{"compound": "tetragonal SrLaGaO₄", "space_group": "I4mm", "method": "r2SCAN", "harmonic mean of the directional hole effective masses [m0]": 2.298}
{"compound": "KInF3", "space_group": "R3", "method": "r2SCAN", "remark": "doubtful", "harmonic mean of the directional hole effective masses [m0]": 2.197}